Simulation summary

compound; space group; functional; remark; energy of mixing from Ti2Se3Te and Ti2S3Te in the P3m1 structure [meV/atom]
trigonal ordered TiSe₀.₅STe₀.₅; P3m1; rev-vdW-DF2; doubtful: it includes the strain energy of another functional's geometry; -12.32
trigonal ordered TiSeS₀.₅Te₀.₅; P3m1; LDA (VWN); doubtful: it includes the strain energy of another functional's geometry; 2.868